DFT results

Calculations on Sn3Te4 (R-3m) with r2SCAN+rVV10 yield a D(E) averaged from about 0.2 eV below to about 0.2 eV above E$_F$ of 0.200 states/eV per atom.
Calculations on Bi2FeAlO6 (P4/mmm) with HSEsol yield a largest on-site spin moment of 4.225 μB.